Computed values

## rutile TiO2 with 4 interstitial H and 1 Ti vacancy in 8 formula units, minimum-energy configuration among those examined, symmetry P1, at zero applied stress
PBEsol results
remark: not checked against measurements
lowest Γ-point optical phonon frequency (27-atom cell, no LO-TO splitting): 88 1/cm
highest optical phonon frequency at q = 0 (27-atom cell, no non-analytical correction): 3340 1/cm

## the aqueous cleavage of the Si-N bond of SiF3-NH2 (a cluster model of silicon nitride) by acid hydrolysis with H3O⁺, 3 further explicit waters, etchant at 1 mol/L, associative path
r2SCAN-D4/SMD//B3LYP-D4 results
remark: this method missed its lab check; in ωB97M-V/SMD it lies below a neighboring minimum, so is no barrier from that side; probably too high, as the hydronium must stay beside the bond
G(TS2) − G(separated reactants) for H transfer at 25 °C: 22.9 kJ/mol